Task: estimate the r²SCAN result for Ag7Te2S2 in C2/m.
Answer: unscreened Drude plasma frequency ħω_p 2.22 eV, unscreened plasma energy (minimum over polarisation directions) 1.62 eV, first (lowest) plasmon energy 11.55 eV, opaque-surface solar absorptance α$_{sol}$ 68 %, visible light transmittance of a 10 nm film 52 % and spectral width of the hyperbolic regime 0.00 eV

Q: What does r2SCAN+rVV10 give for La4B4Br5 in C2/m?
A: The unscreened Drude plasma frequency ħω_p is 1.68 eV, the unscreened plasma energy (minimum over polarisation directions) is 0.11 eV, the first (lowest) plasmon energy is 1.61 eV, the optical transparency window width ΔE above the plasmon is 0.00 eV, the opaque-surface solar absorptance α$_{sol}$ is 70 % and the visible light transmittance of a 10 nm film is 55 %.